Simulation summary

Compound; Space group; System; Theory; Remark; Result
thermal ALD of Mo on Mo(110) from Mo(N(CH3)2)4, then O2, then NH3; -; doses: 10 Pa for 2 s then 100 Pa for 10 s then 100 Pa for 10 s, with 5 s purges; a mean-field microkinetic model on rev-vdW-DF2 (worse than guessing on published processes); "this model missed its lab check; the model has no sink for the precursor's carbon, so any that stays limits growth; saturation is unsure, as dense layers rebuild the surface; no growth of Mo, with solid MoO2 favoured; that may be false, as this functional puts deposition too far uphill"; "net Mo deposition per ALD cycle at 100 °C 0.00 atoms/nm²; net Mo deposition per ALD cycle at 200 °C 0.00 atoms/nm²; net Mo deposition per ALD cycle at 300 °C 0.00 atoms/nm²; net Mo deposition per ALD cycle at 400 °C 0.00 atoms/nm²"
the gas-phase ion-pair formation e⁻ + MoCl4(NCMe)2 → MoCl4(NCMe)⁻ + MeCN⁺ + e⁻; -; NCMe: acetonitrile; PBE0-D3(BJ)//ωB97X-D3(BJ); not checked against measurements; reaction threshold energy from thermochemistry at 0 K 9.97 eV
gas-phase reaction SiF3I → SiF3 + I; -; -; a collision-limit estimate on PBE0-D3(BJ); not checked against measurements; "common logarithm of an upper bound on the high-pressure-limit rate constant in s⁻¹ at 200 °C -18.6; common logarithm of an upper bound on the high-pressure-limit rate constant in s⁻¹ at 300 °C -12.5; common logarithm of an upper bound on the high-pressure-limit rate constant in s⁻¹ at 400 °C -8.2"
gas-phase dissociation Rh(EtCp)(CO)⁺ → Rh(EtCp)⁺ + CO; -; -; ωB97M-V//ωB97X-D3(BJ); not checked against measurements; dissociation energy D_0 1.53 eV
amorphous InGaZnO4 (cooled at 270 K/ps); -; "Zn atom (bonded to 4 O and 1 H; to 4 O without the defect; 1.93 Å from the defect) at an O vacancy holding one H (charge -1; as H on metal; the missing O was bonded to 2 In, 1 Ga and 1 Zn; nearest metals Ga at 1.8 Å, Zn at 1.9 Å, In at 2.3 Å, In at 3.5 Å and In at 3.6 Å)"; DFT (r2SCAN); "such values missed their lab check; a learned potential made the glass; metals trap two of the electrons, and in HSE06 such forms are almost never as stable as charge +1; includes a lasting rearrangement of the glass"; "nuclear quadrupole coupling constant C_Q of ⁶⁷Zn 33.7 MHz; quadrupolar asymmetry parameter η_Q 0.67"
gas-phase dissociation 2-C5F8⁺ → CF3CF2CCCF2 + F⁺; -; parent molecule: octafluoro-2-pentyne; ωB97M-V//ωB97X-D3(BJ); not checked against measurements; dissociation energy D_0 10.63 eV
B2 nickel monoaluminide; -; Si atom occupying a Ni lattice site (SiNi); RPBE; not checked against measurements; elastic dipole P, with P_ij = P δ_ij (positive for expansion of the host) 4.6 eV
β-trisilicon tetranitride; -; Nb atom occupying a Si lattice site (NbSi), net spin 0 μB at charge -3 and 1 μB at charge -4, in a metastable form at charge -3; hybrid DFT (HSE06); "one charge is never the lowest (negative U); an unsure charge correction; such energies were too low in their lab check"; "optical ionization energy (vertical) for electron detrapping from charge -4 1.55 eV; E_em for hole capture at q = -4 (vertical, if radiative) 4.22 eV; vertical hole photoionization energy of the defect in charge state -3 5.72 eV"
diarsenic triselenide; C2/m, monoclinic; interstitial Cr atom (Crᵢ), in the growth that favours it most, with chemical potentials relative to the elements of -1.87 eV for Cr; r2SCAN+rVV10 with HSE06 band edges; "a lower state may be missing; not checked against measurements"; "charge-state +6 formation energy (E_F at the VB maximum) 1.37 eV; charge-state +3 formation energy (E_F at the VB maximum) 0.42 eV; charge-state +2 formation energy (E_F at the VB maximum) 0.79 eV; charge-state +1 formation energy (E_F at the VB maximum) 1.56 eV; charge-state 0 formation energy (E_F at the VB maximum) 2.29 eV; charge-state -1 formation energy (E_F at the VB maximum) 3.30 eV"
reaction Ir(CH2CHCHCH2)(Cp)* → Ir(cyclo[CCHCHCHCH])(CH2CHCHCH2)* + H* on Ir(211); -; -; r2SCAN+rVV10//rev-vdW-DF2; "the same calculation in rev-vdW-DF2 missed its lab check; the barrier may be far too high, as the path may not begin at the reactant's lowest pose; DFT didn't follow the whole path"; "E_a from the adsorbed reactant 1.03 eV; saddle-point energy with respect to the gaseous reactant -4.08 eV"
clean ruthenium (0001) surface; -; "tricarbonyl(1,3-cyclohexadiene)ruthenium adsorbed on a full inhibitor layer of acetic acid (bound by AcOH → C2H3O2* + ½ H2; 7.6 per nm²), less one molecule per cell,, 1.57 nm² cell"; rev-vdW-DF2//r2SCAN+rVV10; not checked against measurements; adsorption energy of the intact molecule, negative when bound -0.36 eV
Cl on O's site in amorphous In2O3; -; at an O site originally bonded to In at 2.10 Å, In at 2.18 Å, In at 2.21 Å, In at 2.22 Å, Fermi level at the conduction band minimum, against ½Cl2 and ½O2; DFT (r2SCAN); "a learned potential made the glass; not checked against measurements; one site in one model"; E_form, charge state +1 0.86 eV
RuO2; P42/mnm; H trapped at a vacancy of O, H next to 3 Ru and 1 O; RPBE on rescaled r2SCAN geometries; "not checked against measurements; run without spin, though r2SCAN would give the crystal moments"; "binding energy E_b between the vacancy and the H interstitial (zero-point vibrations omitted, positive if binding is favourable) 0.93 eV; E_b(H–vacancy) for interstitial H (positive = bound, incl. r²SCAN ZPE) 1.07 eV"
an O vacancy with added F near the interface of amorphous SiO2 on amorphous InGaZnO4 (model 2); -; 0.4 Å into the amorphous SiO2 from interface 1; hybrid DFT (HSE06); "one site in one model; one charge is only metastable; includes a wider rearrangement of the stack; this method missed its lab check"; "(+1/0) charge transition level above the a-InGaZnO₄ VBM 4.67 eV; (+1/-1) charge transition level above the a-InGaZnO₄ VBM 3.63 eV"
gas-phase reaction HfCl4(PH3) → HfCl4 + PH3; -; -; a collision-limit estimate on ωB97M(2)//PBE0-D3(BJ); not checked against measurements; common logarithm of an upper bound on the high-pressure-limit rate constant in s⁻¹ at 200 °C 12.3
polar orthorhombic Hf₀.₅Zr₀.₅O₂ (space group 29) with cation-site Gd at 6.25% and compensating O vacancies on 1.56% of the O sublattice; -; (111) film at -1% biaxial strain, one quasi-random Hf15Zr15Gd2O63 cell, uniform polarization reversal with oxygen crossing the cation planes, through Pbcm; DFT (r2SCAN); "the same calculation in r2SCAN+rVV10 missed its lab check; real films switch at far lower fields"; "E_c (intrinsic, max. path slope, forward) 17.2 MV/cm; E_c (intrinsic, max. path slope, backward) 16.3 MV/cm"
zincblende aluminum monophosphide; F4̄3m, cubic; interstitial H atom (Hᵢ); DD-RSH-CAM; -; "minimum H–P interatomic distance in charge state +1 1.43 Å; minimum H–Al interatomic distance in charge state -1 1.90 Å"
amorphous oxide with a metal composition of In:Ga:Zn = 4:1:1; -; "O atom (bonded to 3 In and 1 Zn; 3.86 Å from the defect) at interstitial H (charge -1; as H on metal; nearest metals In at 1.8 Å, In at 2.1 Å, Zn at 2.2 Å, Zn at 2.8 Å and Ga at 3.0 Å)"; DFT (r2SCAN); "not checked against measurements; a learned potential made the glass; the structure isn't a minimum in HSE06; usually not the lowest form at this charge; without the cell's charged background, about 0.2 eV higher per unit of positive charge; with the core hole its sign may differ"; "initial-state O 1s core-level binding energy shift relative to the O average in the defect-free film 0.12 eV; defect-induced initial-state shift in the O 1s binding energy of the same atom 0.02 eV"
methylated amorphous SiO2 (a model of SiOCH), with 2.8 Si-CH3 and 1.4 OH per nm²; -; "reaction [C4H12NSi]* + Ru(cymene)(chd) → [C4H12NSi]Ru(cymene)* + chd (Ru(cymene)(chd) = (1,3-cyclohexadiene)(p-cymene)ruthenium) at a full inhibitor layer of bis(dimethylamino)dimethylsilane (bound by SiMe2(NMe2)2 + H* → SiC4H12N* + C2H7N; 0.7 per nm²), 1.45 nm² cell"; optB88-vdW//r2SCAN+rVV10; "not checked against measurements; from a constrained structure, not a true saddle; one patch of a glass that a learned potential made; the products lie above the transition state; the slab may have a lower form; the top may be a constrained point on the way into the layer"; TS energy relative to separated reactants 1.20 eV
CH₂CN(a) → CHCN(a) + H(a) on the Si-terminated (111) face of NiSi₂; -; -; rev-vdW-DF2; -; "breaking C-H bond distance at the TS 1.63 Å; absolute value of the transition-state imaginary frequency, frozen slab 1153 cm^-1; Bader charge on the adsorbate in the transition state (net) -1.35 e; ΔE_ZPE‡ for the forward reaction -0.18 eV"
the reaction Cu(acac)* + H* → Cu* + Hacac* on Cu(111); -; Hacac: acetylacetone (enol), acac: acetylacetonate; optB88-vdW//rev-vdW-DF2; "the same calculation in rev-vdW-DF2 missed its lab check; the saddle is only one stage's, and another may be higher; DFT didn't follow the whole path"; activation barrier from reactants adsorbed at infinite separation 0.92 eV
aqueous-phase [AuCl₂]−; -; linear, singlet; B3LYP-D4/C-PCM with no outer waters; -; Au–Cl bond length 2.321 Å
the gas-phase ion-pair formation e⁻ + BaBr → Ba⁺ + Br⁻ + e⁻; -; -; B2GP-PLYP-D3(BJ)//ωB97X-D3(BJ); not checked against measurements; reaction threshold energy from thermochemistry at 0 K 6.07 eV
Al3Ti; I4/mmm; (100) surface, axes: 3.8 × 3.8 × 8.6 Å; rev-vdW-DF2; not checked against measurements; workfunction 4.53 eV
cubic tetranickel nitride; -; -; r2SCAN+rVV10//rev-vdW-DF2; not checked against measurements; harmonic formation enthalpy at 298 K relative to solid Ni and gaseous N₂ at 1 bar 0.055 eV/atom
wurtzite-type Al₀.₆₇Sc₀.₃₃N(0001) capacitor with N-terminated TaN(111) electrodes at zero bias; -; 8 cation planes thick, ordered alloy with zigzag chains of the rarer cation, rock-salt TaN strained to fit the film, abrupt single-domain model, planes counted from the interface that the polarization points away from; r2SCAN+rVV10; "not checked against measurements; the electrode is strained by up to 5.4%; an electrode reconstructed"; "out-of-plane polar shift between the cation and anion sublattices at cation layer 7 0.49 Å; out-of-plane polar shift between the cation and anion sublattices at cation layer 8 0.51 Å"
EtOH adsorbed on hydroxylated monoclinic ZrO2(-111), with 4.5 bridging OH per nm²; -; coverage 0.75 per nm², intact; RPA+rSE@PBEsol//r2SCAN+rVV10; "not checked against measurements; a bond of the surface opens"; binding energy to the surface (negative if bound) -1.23 eV
molybdenum mononitride; Pnma, orthorhombic; interstitial Ag atom (Agᵢ); RPBE on r2SCAN geometries; "not checked against measurements; the perfect host can distort, which makes this less sure; it pushes an atom of N off its site"; dissolution energy of Ag, referenced to bulk Ag 9.17 eV
amorphous oxide with a metal composition of In:Ga:Zn = 2:2:1; -; In atom (bonded to 5 O at 2.10 to 2.15 Å), defect-free, quenched sample 4; r2SCAN with semicore states; "such values missed their lab check, which had only other elements; a learned potential made the glass"; ¹¹⁵In NQCC (C_Q) 263 MHz
gaseous PbO; -; name: lead monoxide; ωB97M-V//ωB97X-D3(BJ); "not checked against measurements; unsure, as CCSD(T) disagrees"; "vertical ionization potential 9.29 eV; adiabatic ionisation energy 8.97 eV"
Ruddlesden-Popper Sr₃Ti₂O₇ with 1 Sr replaced by K and 1 Ti replaced by Ta per 2 formula units; -; lowest arrangement found, stress-free, space group C2, the ideal Ruddlesden-Popper cell's axes a ≤ b; DFT-LDA; "not checked against measurements; its symmetry isn't settled; includes local shifts around the defects"; "mean polar displacement Δ_Ti along a 0.000 Å; average polar shift of Ti in the b direction 0.000 Å; mean polar displacement Δ_Ti along c 0.017 Å"
gas-phase reaction GaH2Br → GaH + HBr; -; -; transition-state theory on ωB97M-V//PBE0-D3(BJ); not checked against measurements; "base-10 logarithm of the high-pressure limiting rate constant (in s⁻¹) at 200 °C -10.3; base-10 logarithm of the high-pressure limiting rate constant (in s⁻¹) at 300 °C -6.1; base-10 logarithm of the high-pressure limiting rate constant (in s⁻¹) at 400 °C -3.1"